DFT results

amorphous Si3N4 with 4.3 NH2 and 4.3 NH per nm², etch step (*N)2(*NH)Si(NH2) + H2O(g) → (*N)(*NH)Si(NH2)(OH) + *NH (H2O breaking the Si-N back bond (to *N)), at the Si that starts bonded to N at 1.71, N at 1.71, N at 1.81 and N at 1.85 Å, whose 1.85 Å bond breaks, 1.16 nm² cell by rev-vdW-DF2//r2SCAN+rVV10 (remark: r2SCAN+rVV10 missed its lab check on barriers; a higher saddle may lie on the way; its edge-sharing tetrahedra may be unusually reactive; one patch of a glass that a learned potential made; one site of one small amorphous model; the surface is metastable, as it has a lower form) => E_a (from the adsorbed state) 1.42 eV, E_TS (relative to separated reactants) 0.76 eV, reverse activation barrier 2.47 eV
gas-phase reaction AlCpMe2 → AlMe2 + Cp by PBE0-D3(BJ) (remark: not checked against measurements) => ΔH_diss(298 K) of the bond 326.5 kJ/mol, ΔS of reaction at T = 298 K and p = 1 bar 183 J/(mol K)
amorphous 4:1:1 indium-gallium-zinc oxide, O atom (bonded to 3 In and 1 Zn; 3.30 Å from the defect) at an O vacancy holding two H (charge 0; as two H on metals; the missing O was bonded to 3 In and 1 Ga; nearest metals In at 2.2 Å, In at 2.2 Å, In at 2.2 Å, Ga at 2.3 Å and In at 3.1 Å) by r2SCAN (remark: such values missed their lab check; a learned potential made the glass) => ¹⁷O quadrupole coupling constant (C_Q) 2.53 MHz, EFG asymmetry parameter η 0.56
electron-impact polar dissociation of In(SH) gas to SH⁻ + In⁺ by r2SCAN-D4//ωB97X-D3(BJ) (remark: not checked against measurements) => thermochemical reaction threshold ΔE(0 K) 6.91 eV
amorphous In-Ga-Zn oxide (In:Ga:Zn = 3:1:2), O atom (bonded to 2 In and 1 Ga at 1.82 to 2.10 Å), defect-free, quenched sample 2 by HSE06 on r2SCAN geometries (remark: such values missed their lab check; a learned potential made the glass) => ¹⁷O quadrupole coupling constant (C_Q) 4.92 MHz
gaseous MoCl(PMe3), name: chloro(trimethylphosphine)molybdenum by B2GP-PLYP-D3(BJ)//ωB97X-D3(BJ) (remark: not checked against measurements) => IE_v 7.18 eV, adiabatic ionisation energy 6.40 eV
rhombohedral BaTiO3, Cu atom occupying a Ba lattice site (Cu(Ba)) by HSE06 (remark: this method missed its lab check) => highest stable charge q 1 e, q_min (lowest stable charge state) -1 e
second transition state in the aqueous cleavage of the Si-O bond of SiH(OSiH3)2-OSiH3 (a cluster model of hydrogen silsesquioxane) by HF, 3 further explicit waters, etchant at 1 mol/L, associative path; at this point: H transfer by ωB97M-V/SMD//B3LYP-D4 => Wiberg index of the scissile Si–O bond to the leaving group 0.42, q_IAO(central Si) 1.66 e, q_IAO(leaving O) -0.91 e
SiF4* → SiF3* + F* on the Si-terminated tetragonal WSi2(112) surface by harmonic transition-state theory on rev-vdW-DF2 (remark: this method missed its lab check on barriers; DFT didn't follow the whole path) => base-10 logarithm of the forward reaction rate constant in s⁻¹ at 200 °C 2.1, base-10 logarithm of the forward reaction rate constant in s⁻¹ at 300 °C 3.7, base-10 logarithm of the forward reaction rate constant in s⁻¹ at 400 °C 4.8, log10 of the reverse reaction rate per site in s⁻¹ at unit coverages and 300 °C -5.1, log10 of the fraction of gas-phase collisions with the surface that lead to reaction at 300 °C -9.5
the asymmetric 52.2° grain boundary (3 -4 0)/(2 -11 10) (Σ75) in bcc Nb by r2SCAN (remark: may depend on the cell's size) => largest interstitial site radius, center to nearest nucleus 2.31 Å
fcc Rh(111) with surface roughness modeled by 0.75 monolayer of extra Rh atoms at randomly chosen lattice positions, mean of 2 samples, 100 Å² surface cell by PBEsol + Boltzmann transport (remark: the same calculation in r2SCAN missed its lab check) => surface diffuseness 1 − p (0 = fully specular) 0.871, excess resistivity × film thickness per surface, thick-film limit 4.55 μΩ cm nm
amorphous SiO2 film surface with an areal OH density of 4.1/nm², reaction O-H* + MoCl5 → O-MoCl4* + HCl at a full inhibitor layer of pinacolborane (bound by HBpin + H* → BC6H12O2* + H2; 2.8 per nm²), 1.45 nm² cell, gas at 10 Pa by transition-state theory on HSE06-D3(BJ)//r2SCAN+rVV10 (remark: not checked against measurements; one patch of a glass that a learned potential made; the reference layer relaxed to a lower form; the slab has a lower form; with estimated vibrations) => log10 of the net rate per site in s⁻¹ at 250 °C, ignoring competing reactions -17.0, log10 of the net rate per site in s⁻¹ at 400 °C, ignoring competing reactions -13.3, log10 of the net rate per site in s⁻¹ at 550 °C, ignoring competing reactions -11.0
AlN(0001) slab with three F adatoms per four first-layer Al atoms, surface F atom (bonded to Al; level with the adsorbate-free surface's top heavy atom; one of 3 alike) beside intact adsorbed HfCl4, coverage 1.00 per nm² by r2SCAN+rVV10 (remark: the slab has an unscreened polarization field; a bond of the surface opens) => bonded F–Al distance 1.65 Å
amorphous InGaZnO4, O atom (neighbours Zn at 2.02 Å (which has 4 O), Zn at 2.04 Å (4 O), In at 2.06 Å (5 O), In at 2.16 Å (6 O)), defect-free, quenched sample 4, 1 eV broadening, energy scale calibrated to ZnO's measured peak by LAK with a full core hole on r2SCAN geometries (remark: such values missed their lab check; a learned potential made the glass) => O K-edge absorption onset at a cross section of 0.25 Mb 531.81 eV, E_centroid (O K-edge XAS, 528–548 eV) 538.56 eV, energy of the 1st of 3 peaks in the oxygen K-edge X-ray absorption spectrum 535.0 eV, O K-edge NEXAFS peak energy (2nd peak out of 3) 537.9 eV, photon energy at the 3rd of 3 O K-edge absorption maxima 539.7 eV
first transition state in the aqueous cleavage of the Si-Si bond of Si(SiH3)(OH)F-SiH3 (a cluster model of silicon) by water, 3 further explicit waters, in pure water, associative path; at this point: Si-O forms and 2 H transfers by B3LYP-D4/C-PCM => Si–Si distance to the leaving group 2.362 Å, imaginary frequency (absolute value) 559 cm⁻¹, forming Si–O bond distance 1.819 Å, angle of the bond being formed to the leaving-group bond 95 °
the gas-phase dissociative ionization e⁻ + MgMe2 → MgMe⁺ + CH3 + 2 e⁻ by CCSD(T)//ωB97X-D3(BJ) (remark: not checked against measurements) => thermochemical reaction threshold ΔE(0 K) 9.33 eV